DFT results

Task: estimate the rev-vdW-DF2 result for CH4 adsorbed on Si-terminated CoSi2(111) precovered with 5.4 CH3 per nm² (1.12 nm² cell) (remark: the surface itself rearranges).
Answer: C-H bond length of the adsorbed species 1.10 Å

Q: What does rev-vdW-DF2 give for adsorbed SiH3CH3 on tetragonal MoSi2(112) (Si termination, 6.5 Br/nm² preadsorbed) (lateral cell area: 1.24 nm²) (remark: the surface itself rearranges; the layer has a lower arrangement that the search missed)?
A: The C-H bond length of the adsorbed species is 1.10 Å, the C-Si bond length of the adsorbed species is 1.88 Å and the d_max(Si-H) within the adsorbate is 1.50 Å.